Relaxed structures from a DFT study of a free-standing (-201) film of 6 cation layers cut from θ (C2/m) Al2O3; indexed on a 11.8 × 2.9 × 5.6 Å cell, 2×1 cell, with 2 HF taken up on each face per 41 Å² cell

They can include metastable forms, forms that only their symmetry keeps from distorting, and reference structures, such as a clean host or a free molecule. Many lattices were held, and may come from another functional. Learned potentials proposed many of the starting structures, and made any amorphous part.

A film (24 Al, 4 F, 4 H and 36 O atoms), relaxed in r2SCAN+rVV10:
68
Lattice="5.8074 0 0 1.4518 7.0778 0 0 0 30.5" pbc="T T F"
H 5.815 3.462 6.984
O 5.813 4.202 7.593
F 2.913 4.044 7.657
H 2.919 0.774 8.83
Al 1.449 4.594 8.801
Al 4.371 4.582 8.801
O 2.91 5.596 9.38
O 5.813 5.59 9.434
O 2.91 0.761 9.791
F 5.817 0.77 9.785
O 1.453 3.114 9.794
O 4.368 3.108 9.797
Al 2.908 2.463 10.716
Al 5.816 2.468 10.732
Al 2.923 6.837 10.718
Al 5.799 6.838 10.738
O 4.372 1.448 11.704
O 1.45 1.452 11.698
O 1.464 6.216 11.672
O 4.355 6.215 11.706
O 2.909 3.84 11.95
O 5.814 3.845 11.959
Al 4.36 4.649 12.484
Al 1.46 4.659 12.475
Al 1.457 1.324 13.489
Al 4.363 1.325 13.495
O 2.91 2.144 14.038
O 5.815 2.145 14.042
O 1.459 4.514 14.259
O 4.361 4.51 14.264
O 2.91 6.833 14.275
O 5.814 6.831 14.275
Al 2.91 3.57 15.245
Al 5.813 3.571 15.245
Al 1.459 6.171 15.254
Al 4.362 6.171 15.255
O 1.458 2.911 16.225
O 4.362 2.908 16.224
O 2.911 5.232 16.235
O 5.813 5.228 16.24
O 2.911 0.519 16.462
O 5.813 0.519 16.458
Al 1.457 1.339 17.006
Al 4.363 1.339 17.011
Al 2.913 5.092 18.016
Al 5.812 5.082 18.024
O 1.458 5.896 18.541
O 4.363 5.9 18.55
O 1.449 1.215 18.797
O 4.371 1.211 18.801
O 2.918 3.526 18.794
O 5.809 3.524 18.827
Al 2.913 0.2 19.785
Al 5.812 0.195 19.768
Al 1.473 2.903 19.762
Al 4.35 2.904 19.782
O 2.911 1.902 20.709
F 5.811 1.893 20.715
O 2.905 6.633 20.703
O 5.82 6.627 20.706
O 4.363 4.145 21.12
O 1.459 4.151 21.066
H 2.902 1.889 21.67
Al 5.824 5.147 21.7
Al 2.902 5.158 21.698
F 4.36 5.697 22.843
O 1.46 5.538 22.907
H 1.459 6.279 23.516

A film (24 Al, 4 F, 4 H and 36 O atoms), relaxed in r2SCAN+rVV10:
68
Lattice="5.8074 0 0 1.4518 7.0778 0 0 0 30.6" pbc="T T F"
H 2.902 3.522 7.005
F 5.805 4.075 7.721
O 2.904 4.213 7.669
H 2.896 0.755 8.909
Al 1.456 4.6 8.876
Al 4.351 4.589 8.876
O 2.904 5.586 9.517
O 5.807 5.604 9.462
O 2.901 0.762 9.87
F 5.806 0.77 9.865
O 1.444 3.116 9.866
O 4.362 3.111 9.867
Al 2.902 2.469 10.79
Al 5.807 2.47 10.803
Al 2.917 6.84 10.817
Al 5.795 6.842 10.801
O 1.442 1.454 11.778
O 4.362 1.455 11.776
O 1.447 6.221 11.754
O 4.361 6.219 11.787
O 2.903 3.844 12.028
O 5.808 3.847 12.029
Al 1.452 4.661 12.552
Al 4.355 4.651 12.561
Al 1.449 1.331 13.57
Al 4.355 1.328 13.567
O 2.903 2.149 14.115
O 5.804 2.151 14.118
O 1.45 4.518 14.336
O 4.353 4.514 14.342
O 2.901 6.839 14.353
O 5.805 6.837 14.356
Al 2.902 3.574 15.323
Al 5.804 3.575 15.324
Al 1.449 6.175 15.333
Al 4.353 6.177 15.333
O 1.449 2.914 16.302
O 4.353 2.912 16.303
O 2.902 5.236 16.314
O 5.804 5.232 16.319
O 2.901 0.524 16.542
O 5.804 0.523 16.537
Al 1.448 1.343 17.086
Al 4.354 1.343 17.09
Al 2.903 5.097 18.095
Al 5.803 5.087 18.104
O 1.448 5.901 18.621
O 4.353 5.906 18.63
O 1.439 1.221 18.877
O 4.361 1.217 18.881
O 2.908 3.532 18.874
O 5.799 3.53 18.907
Al 5.802 0.2 19.848
Al 1.464 2.908 19.842
Al 2.902 0.205 19.864
Al 4.341 2.909 19.862
O 2.901 1.907 20.789
F 5.801 1.898 20.796
O 2.895 6.639 20.784
O 5.809 6.632 20.786
O 1.449 4.156 21.146
O 4.353 4.15 21.2
H 2.892 1.894 21.749
Al 2.891 5.163 21.779
Al 5.814 5.152 21.78
F 4.349 5.702 22.923
O 1.449 5.544 22.987
H 1.447 6.286 23.595

A film (24 Al, 4 F, 4 H and 36 O atoms), relaxed in r2SCAN+rVV10:
68
Lattice="5.8074 0 0 1.4518 7.0778 0 0 0 30.6" pbc="T T F"
H 2.902 3.529 6.978
O 2.904 4.22 7.642
F 5.805 4.083 7.694
Al 1.456 4.607 8.849
Al 4.351 4.596 8.85
H 2.896 0.761 8.883
O 5.807 5.611 9.436
O 2.904 5.593 9.49
O 2.901 0.769 9.843
F 5.806 0.777 9.839
O 1.444 3.123 9.839
O 4.362 3.118 9.84
Al 2.902 2.476 10.763
Al 5.807 2.476 10.775
Al 2.917 6.846 10.791
Al 5.794 6.848 10.775
O 4.363 1.462 11.749
O 1.446 6.227 11.727
O 1.443 1.46 11.751
O 4.361 6.225 11.761
O 2.902 3.85 12.001
O 5.807 3.853 12.002
Al 1.451 4.668 12.525
Al 4.354 4.657 12.534
Al 1.45 1.339 13.543
Al 4.356 1.335 13.54
O 2.904 2.156 14.088
O 5.805 2.158 14.091
O 1.451 4.525 14.309
O 4.354 4.521 14.315
O 2.902 6.845 14.324
O 5.807 6.845 14.328
Al 2.903 3.581 15.296
Al 5.806 3.582 15.297
Al 1.451 6.183 15.304
Al 4.354 6.184 15.305
O 1.45 2.92 16.273
O 4.355 2.919 16.277
O 2.902 5.243 16.286
O 5.806 5.239 16.292
O 2.902 0.531 16.513
O 5.808 0.529 16.51
Al 4.356 1.348 17.058
Al 1.45 1.352 17.061
Al 2.902 5.106 18.066
Al 5.804 5.095 18.076
O 1.449 5.909 18.598
O 4.354 5.912 18.6
O 4.362 1.225 18.85
O 2.895 3.538 18.84
O 1.442 1.223 18.852
O 5.809 3.535 18.873
Al 2.901 0.209 19.838
Al 5.803 0.209 19.825
Al 1.462 2.915 19.826
Al 4.339 2.916 19.81
O 2.902 1.916 20.758
F 5.804 1.908 20.762
O 2.893 6.645 20.761
O 5.811 6.64 20.761
O 4.351 4.17 21.111
O 1.449 4.152 21.165
H 2.908 1.924 21.718
Al 2.904 5.167 21.751
Al 5.799 5.156 21.751
F 1.45 5.68 22.907
O 4.351 5.542 22.958
H 4.353 6.234 23.622
